Calculated properties

At the LAK on r2SCAN+rVV10 geometries level, 2H-MoSe2 (P63/mmc) with V on 2% of the Mo sites (3.2×10²⁰ cm⁻³) (bulk layered crystal, periodic array of neutral dopants, at the undoped r2SCAN+rVV10 lattice, no spin-orbit coupling) (remark: not checked against measurements) shows a number of free holes per dopant atom of 1.

At the r2SCAN on r2SCAN+rVV10 geometries level, 2H-phase MoS2 (P63/mmc) with 12.5% substitution of V for Mo (dopant density 2.3×10²¹ cm⁻³) (layered crystal in bulk form, neutral dopant superlattice, r2SCAN+rVV10 cell parameters of the undoped host, SOC excluded) (remark: not checked against measurements) shows a number of free holes per dopant atom of 1.

At the r²SCAN level, Tl-doped SiGe (F-43m, 6.25% of Si sites substituted, 1.5×10²¹ cm⁻³) (ordered alloy supercell, periodic charge-neutral doping, pristine r2SCAN lattice constants, SOC not included) (remark: not checked against measurements) shows a number of free holes per dopant atom of 1.

At the TASK on r2SCAN geometries level, GaN (P63mc) with Be on 1.39% of the Ga sites (6.1×10²⁰ cm⁻³) (periodic array of neutral dopants, at the undoped r2SCAN lattice, no spin-orbit coupling) (remark: not checked against measurements) shows a number of free holes per dopant atom of 1.

According to HSE06 on r2SCAN geometries, Ge (Fd-3m) doped with 1.85 at.% substitutional Al (8.1×10²⁰ cm⁻³) (periodic dopants in charge state q = 0, undoped lattice parameters from r2SCAN, w/o SOC, CB edge taken as E_c(L)) (remark: not checked against measurements) has a number of free holes per dopant atom of 1.

According to HSE06 on r2SCAN geometries, a 3C-SiC crystal (F-43m) with 3.0×10²¹ gallium atoms per cubic centimeter incorporated on 6.25% of its silicon sites (neutral dopants arranged periodically, fixed undoped r2SCAN cell, without spin-orbit interaction) (remark: not checked against measurements) has a number of free holes per dopant atom of 1 and a calculated host bandgap before doping of 2.223 eV.

According to TASK on r2SCAN geometries, heavily B-doped Si3Ge (P-4m2) with 2.08% substitution on the Ge sublattice (2.5×10²⁰ cm⁻³) (ordered alloy supercell, periodic charge-neutral doping, pristine r2SCAN lattice constants, SOC not included) (remark: not checked against measurements) has a number of free holes per dopant atom of 1.

According to TASK on r2SCAN geometries, GaAs (F-43m) with Cd on 3.12% of the Ga sites (6.9×10²⁰ cm⁻³) (periodic array of neutral dopants, at the undoped r2SCAN lattice, no spin-orbit coupling) (remark: not checked against measurements) has a number of free holes per dopant atom of 1.

At the LAK on r2SCAN geometries level, GaN:Mg (P63mc, [Mg] = 1.2×10²¹ cm⁻³, 2.78% of Ga sites) (neutral dopants arranged periodically, fixed undoped r2SCAN cell, without spin-orbit interaction) (remark: not checked against measurements) shows a number of free holes per dopant atom of 1.

At the TASK on r2SCAN geometries level, Ge (Fd-3m) doped with 1.56 at.% substitutional Ga (6.8×10²⁰ cm⁻³) (periodic dopants in charge state q = 0, undoped lattice parameters from r2SCAN, w/o SOC, CB edge taken as E_c(L)) (remark: not checked against measurements) shows a number of free holes per dopant atom of 1.

At the LAK on r2SCAN+rVV10 geometries level, 2H-phase WSe2 (P63/mmc) with 12.5% substitution of Nb for W (dopant density 2.0×10²¹ cm⁻³) (layered crystal in bulk form, neutral dopant superlattice, r2SCAN+rVV10 cell parameters of the undoped host, SOC excluded) (remark: not checked against measurements) shows a number of free holes per dopant atom of 1.

At the r²SCAN level, GaAs (F-43m) with Mg on 1.56% of the Ga sites (3.4×10²⁰ cm⁻³) (periodic array of neutral dopants, at the undoped r2SCAN lattice, no spin-orbit coupling) (remark: not checked against measurements) shows a number of free holes per dopant atom of 1.

At the r²SCAN level, Si-substituted InAs (F-43m, 1.56% Si occupancy on the As site, 2.8×10²⁰ cm⁻³) (ordered doping with neutral centers, lattice parameters constrained to undoped r2SCAN+rVV10 values, excluding spin-orbit coupling) (remark: not checked against measurements) shows a number of free holes per dopant atom of 1.

At the HSE06 on r2SCAN+rVV10 geometries level, 2H-MoS2 (P63/mmc) substitutionally doped with phosphorus to 7.7×10²⁰ cm⁻³ (2.08% of the sulfur sites) (layered crystal in bulk form, neutral dopant superlattice, r2SCAN+rVV10 cell parameters of the undoped host, SOC excluded) (remark: not checked against measurements) shows a number of free holes per dopant atom of 1 and a calculated host bandgap before doping of 1.489 eV.

According to TASK on r2SCAN geometries, InAs (F-43m) with Si on 3.7% of the As sites (6.6×10²⁰ cm⁻³) (periodic array of neutral dopants, at the undoped r2SCAN+rVV10 lattice, no spin-orbit coupling) (remark: not checked against measurements) has a number of free holes per dopant atom of 1.

At the TASK on r2SCAN+rVV10 geometries level, 2H-WS2 (P63/mmc) substitutionally doped with arsenic to 5.7×10²⁰ cm⁻³ (1.56% of the sulfur sites) (layered crystal in bulk form, neutral dopant superlattice, r2SCAN+rVV10 cell parameters of the undoped host, SOC excluded) (remark: not checked against measurements) shows a number of free holes per dopant atom of 1.